First-principles data

r²SCAN run on tetragonal TlLaCu2F8 [I422] finished: shortest Cu–F bond length = 1.88 angstrom, shortest La–F bond length = 2.43 angstrom, shortest Tl–F bond length = 2.78 angstrom
r²SCAN run on SrCaAgZn [F-43m] finished: shortest Ca–Ag bond length = 3.28 angstrom, shortest Sr–Ag bond length = 3.28 angstrom, shortest Sr–Zn bond length = 3.28 angstrom
r²SCAN run on rhombohedral ScAm(BO3)2 [R-3] finished: shortest B–O bond length = 1.38 angstrom, shortest Sc–O bond length = 2.11 angstrom, shortest Am–O bond length = 2.40 angstrom
r²SCAN run on orthorhombic HoNiAl4 [Cmcm] finished: shortest Ni–Al bond length = 2.29 angstrom, shortest Al–Al distance = 2.59 angstrom, shortest Ho–Al bond length = 2.98 angstrom